First-principles data

[r2SCAN+rVV10 with HSE06 band edges] tetragonal SnMg2SiAs4 (space group I-4), O-for-As substitution, in the growth limit that most favours this defect: defect formation energy of the +1 charge state for E_F at the valence band edge = 1.67 eV, defect formation energy of the 0 charge state for E_F at the valence band edge = 2.18 eV, defect formation energy of the -1 charge state for E_F at the valence band edge = 3.04 eV
[r2SCAN+rVV10 with HSE06 band edges] orthorhombic Cd3HgSe4 (space group Pmn21), interstitial Se: number of singly occupied orbitals in the +2 charge state = 0.00, number of singly occupied orbitals in the +1 charge state = 1, number of singly occupied orbitals in the 0 charge state = 0.00
[r²SCAN] (Gd0.125Bi0.875)2Sn2O7 (space group Fd-3m), random solid solution (remark: The cell didn't keep the structure that is given, since the atoms of one kind of site moved 0.34 Å together, so its values are those of a distorted form): cell volume per atom = 14 Å^3/atom
[PBE0] β-Si3N4, Mg-for-Si substitution complexed with a C-for-N substitution (remark: C_N–Mg_Si can rearrange into a lower defect): transition level ε(+/2+) measured from the VBM = 0.66 eV, transition level ε(0/+) measured from the VBM = 1.00 eV, acceptor ionization energy (-/0) = 1.98 eV, transition level ε(2-/-) measured from the VBM = 3.09 eV, transition level ε(3-/2-) measured from the VBM = 3.79 eV